DFT results

According to PBEsol, orthorhombic Mo1 V5 [Cmmm] has an average DOS within approximately ±0.2 eV of the Fermi level of 1.397 states/eV per atom. At the SevenNet-0 (machine-learned potential) level, WV2C2 [R-3m] shows a formation energy per atom of -0.34 eV atom⁻¹.